Simulation summary

crystal  space group  case  theory  remark  result
Fe2PtNi  Pmmm  -  PBEsol  -  density of states N(E) averaged over approximately EF ± 0.2 eV 0.633 states/eV per atom; average vF 4.072 10⁵ m/s; spin polarization near the Fermi level -40.43 %; highest spin moment of any atom 2.670 μB
tetragonal BaCoFeAs2  I-4m2  (100) surface, film 7.7 angstroms in thickness  PBEsol  doubtful  density of states N(E) averaged over approximately EF ± 0.2 eV 0.748 states/eV per atom
gamma-TiCu  P4/nmm  (110) surface, film 8.8 angstroms in thickness  PBE  -  density of states N(E) averaged over approximately EF ± 0.2 eV 0.842 states/eV per atom
hexagonal CoCu  P-6m2  (11-20) surface, film 6.1 angstroms in thickness  PBE  -  density of states N(E) averaged over approximately EF ± 0.2 eV 1.040 states/eV per atom; spin polarization near the Fermi level -71.07 %; highest spin moment of any atom 1.813 μB
hexagonal In  P6_3/mmc  -  r²SCAN+rVV10  -  density of states N(E) averaged over approximately EF ± 0.2 eV 0.433 states/eV per atom
VS2  P-3m1  sheet, 2 layers  PBE  -  density of states N(E) averaged over approximately EF ± 0.2 eV 0.706 states/eV per atom
cubic Li2AuGa  F-43m  -  AM05  -  density of states N(E) averaged over approximately EF ± 0.2 eV 0.292 states/eV per atom; average vF 10.51 10⁵ m/s
monoclinic Zr4CN3  C2/m  (010) surface, film 4.9 angstroms in thickness  PBEsol  -  density of states N(E) averaged over approximately EF ± 0.2 eV 0.477 states/eV per atom
cubic AgY  Pm-3m  (110) surface, film 12.7 angstroms in thickness  PBEsol  -  density of states N(E) averaged over approximately EF ± 0.2 eV 0.775 states/eV per atom
tetragonal MnNiAl2  P4/mmm  -  rev-vdW-DF2  -  density of states N(E) averaged over approximately EF ± 0.2 eV 0.438 states/eV per atom; average vF 4.549 10⁵ m/s; spin polarization near the Fermi level -31.04 %; highest spin moment of any atom 1.936 μB
trigonal Ti2VCN2  P3m1  (11-20) surface, film 8.9 angstroms in thickness  LDA  -  density of states N(E) averaged over approximately EF ± 0.2 eV 0.414 states/eV per atom
Hf2Au  -  (001) slab, thickness ~12 Å, Zr replacing the outermost Hf atoms  PBE  -  density of states N(E) averaged over approximately EF ± 0.2 eV 1.128 states/eV per atom
Cu  -  (001) surface, film 5.4 angstroms in thickness  LDA  -  density of states N(E) averaged over approximately EF ± 0.2 eV 0.326 states/eV per atom
tetragonal RhPb2  I4/mcm  (101) surface, film 6.7 angstroms in thickness  PBEsol  -  density of states N(E) averaged over approximately EF ± 0.2 eV 0.597 states/eV per atom
monoclinic VSn2S6  C2/m  -  r²SCAN+rVV10  -  density of states N(E) averaged over approximately EF ± 0.2 eV 0.190 states/eV per atom; spin polarization near the Fermi level 79.80 %; highest spin moment of any atom 1.157 μB
LiBC5  Amm2  (010) surface, 15.3 Å film  PBE  -  density of states N(E) averaged over approximately EF ± 0.2 eV 0.014 states/eV per atom
tetragonal LiSc  P4/mmm  (110) surface, film 12.5 angstroms in thickness  AM05  -  density of states N(E) averaged over approximately EF ± 0.2 eV 1.442 states/eV per atom
rock-salt HfC  Fm-3m  (110) surface, 9.9 Å film  PBE  -  density of states N(E) averaged over approximately EF ± 0.2 eV 0.310 states/eV per atom
cubic IrAl3  Pm-3m  (111) surface, film 11.1 angstroms in thickness  r²SCAN  doubtful: the k-mesh, or the interpolation on it, may be too coarse  density of states N(E) averaged over approximately EF ± 0.2 eV 0.338 states/eV per atom
sudburyite (PdSb)  -  (10-10) surface, film 3.5 angstroms in thickness  LDA  -  density of states N(E) averaged over approximately EF ± 0.2 eV 0.749 states/eV per atom
Pt2STe  R3m  sheet, 3 layers  LDA  -  density of states N(E) averaged over approximately EF ± 0.2 eV 0.518 states/eV per atom
rhombohedral Au2InSnSb2  R3m  -  PBE  -  density of states N(E) averaged over approximately EF ± 0.2 eV 0.437 states/eV per atom
cubic MoNiSi  F-43m  -  r²SCAN  -  density of states N(E) averaged over approximately EF ± 0.2 eV 0.427 states/eV per atom; average vF 1.764 10⁵ m/s; spin polarization near the Fermi level 37.37 %; highest spin moment of any atom 1.421 μB
orthorhombic ordered W0.5Mo0.5Te2  Pmn2_1  2D slab, 2-layer slab  LDA  -  density of states N(E) averaged over approximately EF ± 0.2 eV 0.245 states/eV per atom